Within r2SCAN with HSE06 band edges, interstitial H in Zn2OS (I-42d) is found to have a trap level E_t − E_v (0/+) of 2.53 eV and a donor ionization energy (0/+) of 0.03 eV.